First-principles data

- epsilon-dititanium nitride, point defect He_i: r²SCAN binding energy of a single interstitial He atom -3.17 eV, volume change on inserting one He atom 3.0 Å3, change in total magnetization of the cell upon insertion of one He atom 0.00 μ_B
- ZrTi2Ge [P4/mmm], interstitial He: r²SCAN binding energy of a single interstitial He atom -2.60 eV, volume change on inserting one He atom 5.1 Å3, change in total magnetization of the cell upon insertion of one He atom 0.39 μ_B
- Al4Cu7Zr4 [I-42m], point defect He_i: r²SCAN binding energy of a single interstitial He atom -1.82 eV, volume change on inserting one He atom 4.5 Å3, change in total magnetization of the cell upon insertion of one He atom 0.00 μ_B
- Ti2YSi [Cmcm], point defect He_i: r²SCAN binding energy of a single interstitial He atom -1.22 eV, volume change on inserting one He atom 3.9 Å3, change in total magnetization of the cell upon insertion of one He atom -0.49 μ_B
- Al3CuTi [P4/mmm], point defect He_i: r²SCAN binding energy of a single interstitial He atom -1.71 eV, volume change on inserting one He atom 4.7 Å3, change in total magnetization of the cell upon insertion of one He atom 0.00 μ_B
- Al5Y2C5 [R3m], point defect He_i: r²SCAN binding energy of a single interstitial He atom -1.85 eV, volume change on inserting one He atom 4.1 Å3, change in total magnetization of the cell upon insertion of one He atom 0.00 μ_B
- AlZr2N MAX phase, point defect He_i: r²SCAN binding energy of a single interstitial He atom -1.67 eV, volume change on inserting one He atom 4.5 Å3, change in total magnetization of the cell upon insertion of one He atom 0.00 μ_B
- NbTi4Ge3 [P-31m], point defect He_i: r²SCAN binding energy of a single interstitial He atom -2.01 eV, volume change on inserting one He atom 4.4 Å3, change in total magnetization of the cell upon insertion of one He atom 0.00 μ_B
- Al4Cu7Zr2Y2 [Cmm2], point defect He_i: r²SCAN binding energy of a single interstitial He atom -1.35 eV, volume change on inserting one He atom 3.9 Å3, change in total magnetization of the cell upon insertion of one He atom 0.00 μ_B
- Heusler AlNbNi2, point defect He_i: r²SCAN binding energy of a single interstitial He atom -4.43 eV, volume change on inserting one He atom 8.6 Å3, change in total magnetization of the cell upon insertion of one He atom 0.00 μ_B
- Nb2Y3Si3 [P6_3/mcm], point defect He_i: GGA-PBE binding energy of a single interstitial He atom -1.44 eV, volume change on inserting one He atom 6.0 Å3, change in total magnetization of the cell upon insertion of one He atom 0.00 μ_B
- Al4Ni7Nb4 [P-43m], point defect He_i: r²SCAN binding energy of a single interstitial He atom -2.07 eV, volume change on inserting one He atom 3.9 Å3, change in total magnetization of the cell upon insertion of one He atom 0.00 μ_B